a-InGaZnO4, Zn atom (bonded to 4 O; 3.21 Å from the defect) at interstitial H (charge -1; as H on metal; nearest metals Zn at 1.6 Å, Zn at 1.7 Å, Zn at 3.0 Å, Ga at 3.1 Å and Zn at 3.2 Å) by r²SCAN (remark: such values missed their lab check; a learned potential made the glass; usually not the lowest form at this charge) => ⁶⁷Zn NMR quadrupolar coupling parameter C_Q 22.0 MHz, EFG tensor asymmetry 0.48